Computed values

compound; symmetry; functional; remark; result
MgCdZn2O4 (magnesium cadmium zinc oxide); Pmm2; DD-RSH-CAM; -; calculated min. direct gap 3.653 eV
Hf4SbAs3Bi4; I4mm; optB88-vdW; doubtful: the cell and its end members may not have kept one structure; ΔH_mix relative to HfAsBi (P4/nmm) and HfSbBi (P4/nmm) 19.65 meV/atom
Cd2ZnHgTe4 (cadmium zinc mercury telluride); Pm; Stillinger-Weber (force field); -; K_0 45 GPa
AsAlNP; P2221; r2SCAN+rVV10; -; density of states within about 0.2 eV of the Fermi energy 0.089 states/eV per atom